Calculated properties

With DFT-r2SCAN, we obtain for NbMnNi$_{14}$ intermetallic (space group P4/mmm) a ΔH$_f$ of -0.1 eV atom⁻¹. With DFT-r2SCAN, we obtain for Rh$_3$Al intermetallic (space group I4/mmm) an ε$_2$^inter(3 eV) of 22 and an ε$_2$^inter(5 eV) of 5.6. Calculations on CaPd2In (space group P63/mmc) with DFT-r2SCAN yield an ε$_2$^inter(3 eV) of 6.4 and an ε$_2$^inter(5 eV) of 4.1. Calculations on MoSCl (space group F-43m) with DFT-r2SCAN yield an electron effective mass of 0.90 m₀.